hexagonal silica (space group No. 180) | MACE-MPA-0 (machine-learned potential) | ΔEf: -2.97 eV/atom [experiment: SiO2 (alpha, P3121): formation enthalpy -910.94 kJ/mol (298 K)]